Simulation summary

Experimentally, unstrained Al3Cu4 (monoclinic) has a band gap of 0 eV (metallic, no gap). At the AM05 level, Al3Cu4 (space group I4/mmm, no. 139) (-1% uniaxial strain along [001]) shows a calculated band gap of 0.00 eV.